Formula & System & Functional & Remark & Binding energy Eb of the silicon 2p3/2 level with respect to the vacuum level of the surface without adsorbates (calibrated to one measured line) [eV] & Si 2p3/2 binding energy shift relative to the substrate peak [eV] \\
\hline
(100) surface of Si0.5Ge0.5 with each dimer capped by OH at silicon and H at germanium, the groups alternating sides along the row & surface Si atom (bonded to Si and 2 Ge, and to C of the adsorbate; 1.5 Å below the adsorbate-free surface's top heavy atom) beside reacted AlMe3 (split into C2H7AlO (with OH from the slab, with no bond to the surface) and CH3 (on Si)), surface concentration Γ = 0.82 nm⁻² & HSE06 ΔSCF on r2SCAN+rVV10 geometries & its lab check passed, but had no case like this; one random arrangement of the alloy; other products may be lower & 104.00 & 0.27 \\